At the DFT (r2SCAN) level, an O atom (bonded to 2 In and 1 Zn; 2.83 Å from the defect) at interstitial H (charge -1; as H on metal; nearest metals Ga at 1.6 Å, In at 2.9 Å, Zn at 2.9 Å, In at 3.1 Å and Zn at 3.1 Å) in InGaZnO<sub>4</sub> in a low-density amorphous state at 4.75 g/cm³ (remark: such values missed their lab check; a learned potential made the glass; the structure isn't a minimum in HSE06; usually not the lowest form at this charge; includes a lasting rearrangement of the glass) shows a ¹⁷O quadrupole coupling C_Q (eQV_zz/h) of 5.24 MHz and an asymmetry η<sub>Q</sub> of the quadrupole coupling tensor of 0.35.